DFT results

With ωB97M-V/SMD//B3LYP-D4, we obtain for the third transition state in the aqueous cleavage of the Ge-O bond of Ge(OH)F2-OSiH3 (a cluster model of SiGe's oxide) by HF2⁻ (3 further explicit waters, etchant at 1 mol/L, associative path; at this point: H transfer) a Ge-O Wiberg bond order (bond to the leaving group) of 0.43, an intrinsic atomic orbital partial charge on the central germanium atom of 1.83 e and a partial charge on the leaving oxygen from intrinsic atomic orbital analysis of -0.88 e.
Calculations on the first saddle point along the reaction coordinate for Ge–O cleavage by HF2⁻ in water (GeO2 modeled as a Ge(OH)3-OGe(OH)3 cluster) (2 further explicit waters, etchant at 1 mol/L, associative path; at this point: Ge-F forms and H transfer) with ωB97M-V/SMD//B3LYP-D4 yield a Ge-O Wiberg bond order (bond to the leaving group) of 0.72, an intrinsic atomic orbital partial charge on the central germanium atom of 1.75 e, a partial charge on the leaving oxygen from intrinsic atomic orbital analysis of -0.94 e and a forming-bond Ge–F Wiberg index of 0.20.
With ωB97M-V/SMD//B3LYP-D4, we obtain for the intermediate in the aqueous cleavage of the Ge-O bond of GeH2(GeH3)-OH (a cluster model of germanium) by OH⁻ (3 further explicit waters, etchant at 1 mol/L, associative path; at this point: adduct) a Ge-O Wiberg bond order (bond to the leaving group) of 0.43, an intrinsic atomic orbital partial charge on the central germanium atom of 0.69 e and a partial charge on the leaving oxygen from intrinsic atomic orbital analysis of -0.93 e.
Calculations on the fourth intermediate in the aqueous cleavage of the Ge-O bond of GeF3-OSi(OH)3 (a cluster model of a silicate of Ge) by HCl (3 further explicit waters, etchant at 1 mol/L, its parts already together, associative path; at this point: adduct) with ωB97M-V/SMD//B3LYP-D4 yield a Ge-O Wiberg bond order (bond to the leaving group) of 0.24, an intrinsic atomic orbital partial charge on the central germanium atom of 1.68 e, a partial charge on the leaving oxygen from intrinsic atomic orbital analysis of -0.83 e and a Wiberg bond index of the newly formed Ge–Cl bond of 0.76.
Calculations on the first intermediate in the aqueous cleavage of the Ge-O bond of GeF3-OSi(OH)3 (a cluster model of a silicate of Ge) by OH⁻ (3 further explicit waters, etchant at 1 mol/L, associative path; at this point: adduct) with ωB97M-V/SMD//B3LYP-D4 yield a Ge-O Wiberg bond order (bond to the leaving group) of 0.77, an intrinsic atomic orbital partial charge on the central germanium atom of 1.90 e and a partial charge on the leaving oxygen from intrinsic atomic orbital analysis of -0.99 e.
With ωB97M-V/SMD//B3LYP-D4, we obtain for TS3 for Ge–O cleavage by H3PO4 in the GeO2 cluster model Ge(OH)3-OGe(OH)3 in aqueous solution (4 further explicit waters, etchant at 1 mol/L, associative path; at this point: Ge-O breaks) a Ge-O Wiberg bond order (bond to the leaving group) of 0.12, an intrinsic atomic orbital partial charge on the central germanium atom of 1.79 e and a partial charge on the leaving oxygen from intrinsic atomic orbital analysis of -0.85 e.
With ωB97M-V/SMD//B3LYP-D4, we obtain for the second transition state in the aqueous cleavage of the Ge-O bond of GeF3-OSi(OH)3 (a cluster model of a silicate of Ge) by F⁻ (3 further explicit waters, etchant at 1 mol/L, associative path; at this point: Ge-O forms) a Ge-O Wiberg bond order (bond to the leaving group) of 0.71, an intrinsic atomic orbital partial charge on the central germanium atom of 1.90 e, a partial charge on the leaving oxygen from intrinsic atomic orbital analysis of -0.98 e and a forming-bond Ge–O Wiberg index of 0.05.